## ZnO (wurtzite), Mg content 16.7% of cation sites, 0 GPa, one Zn<sub>40</sub>Mg<sub>8</sub>O<sub>48</sub> quasirandom supercell, spatially uniform +P to −P switching through P6_3/mmc
DFT (LDA) results
spontaneous polarization (half the charge switched along c): 86.7 μC/cm²

## α-cristobalite SiO2(101) with 4.9 single silanols per nm², etch step (*O)Si(OH)3 + H2O(g) + H2O(g) → *OH + H2O(g) + Si(OH)4(g) (H2O breaking the last Si-O back bond, with a second H2O as the proton's relay; once the site has reacted with 2 H2O), 1.63 nm² cell
rev-vdW-DF2//r²SCAN+rVV10 results
remark: r2SCAN+rVV10 missed its lab check on barriers; a higher saddle may lie on the way; the saddle covers only a later part of the step; the saddle covers only part of the step
reverse barrier (from the adsorbed products): 2.05 eV

## As_1 on clean InAs(110)
transition-state theory on HSE06//r²SCAN+rVV10 with r²SCAN+rVV10's prefactor results
remark: the same calculation in r2SCAN+rVV10 missed its lab check on barriers
rate per path of hopping in the second easiest direction (25 °C): 7.6e-06 s⁻¹
rate per path of hopping in the second easiest direction (100 °C): 0.028 s⁻¹
rate per path of hopping in the second easiest direction (250 °C): 330 s⁻¹
rate per path of hopping in the second easiest direction (400 °C): 59000 s⁻¹

## gas-phase dissociation Ni(dmap)2 → Ni(dmap) + dmap, dmap: 1-dimethylamino-2-propoxo
r²SCAN-D4//ωB97X-D3(BJ) results
remark: not checked against measurements; the double hybrid and the other functionals disagree
bond dissociation energy at 0 K: 4.50 eV

## isolated system of one neutral chromium atom and one neutral gallium atom, lowest electronic state found, relative to the separated-atom limit
scalar-relativistic MP2 results
remark: not checked against measurements
interaction energy (2.2 Å apart): -0.226 eV
interaction energy (2.4 Å apart): -0.631 eV

## gas-phase reaction SbH2(nPr) → SbH2 + nPr
r²SCAN-D4//PBE0-D3(BJ) results
bond dissociation enthalpy at 298 K: 205.0 kJ/mol

## amorphous InGaZnO<sub>4</sub> (a-InGaZnO<sub>4</sub>), O atom (bonded to 1 In, 1 Ga and 1 Zn; to 2 In, 1 Ga and 1 Zn without the defect; 2.86 Å from the defect) at interstitial H (charge -1; as H on metal; nearest metals In at 1.9 Å, In at 2.0 Å, Zn at 3.3 Å, Zn at 3.3 Å and Ga at 3.3 Å)
DFT-r2SCAN results
remark: such values missed their lab check; a learned potential made the glass; usually not the lowest form at this charge
quadrupole coupling C_Q of ¹⁷O: 4.87 MHz
field-gradient asymmetry η: 0.37

## aqueous cleavage of the Si-O bond of Si(OH)3-OSO2OH (a cluster model of SiO2 in sulfuric acid) by H3PO4, 3 additional explicit H₂O, etchant at 1 mol L⁻¹, associative reaction path
LC-ωPBE-D3(BJ)/SMD//B3LYP-D4 results
remark: this method missed its lab check; in ωB97M-V/SMD it lies below a neighboring minimum, so is no barrier from that side
Gibbs energy of the second transition state relative to the separated reactants (Si-O breaks and H transfer, 25 °C): -3.2 kJ/mol

## vacant O site in amorphous In–Zn oxide (In:Zn = 2:1), structure 2, 168 atoms per cell
HSE06 (relaxed in HSE06) + transition-state theory with r²SCAN prefactors results
remark: a learned potential made the glass; not checked against measurements
log10 of the defect's diffusivity in cm²/s (charge +2, at 100 °C): -15.1
log10 of the defect's diffusivity in cm²/s (charge +2, at 200 °C): -12.1
log10 of the defect's diffusivity in cm²/s (charge +2, at 300 °C): -10.2
log10 of the defect's diffusivity in cm²/s (charge +2, at 400 °C): -8.9

## e + SiCl(NH<sub>2</sub>)<sub>2</sub> → NH<sub>2</sub> + SiCl(NH<sub>2</sub>)+ + 2e (dissociative ionization, gas phase)
PBE0-D3(BJ)//ωB97X-D3(BJ) results
remark: not checked against measurements
thermochemical threshold energy at 0 K: 11.42 eV

## hydrolysis in liquid water of the Si–C linkage of a Si(CH<sub>3</sub>)<sub>3</sub>-CH<sub>3</sub> cluster representing a low-dielectric-constant organosilicate, 3 additional explicit water molecules, pure water, direct pathway without an adduct, not the lowest path found
LC-ωPBE-D3(BJ)/SMD//B3LYP-D4 results
remark: this method missed its lab check
Gibbs energy barrier at 25 °C (largest rise from the reactants or any minimum reached first): 238.6 kJ/mol

## Cu substituting for Si at the Σ13 (510)[001] symmetric tilt grain boundary in diamond-cubic Si, substituting on the most open Si site, charge 0, one solute atom per 1.51 nm²
DFT-r2SCAN results
remark: not checked against measurements
segregation energy from a substitutional site in bulk Si (negative if bound): -0.50 eV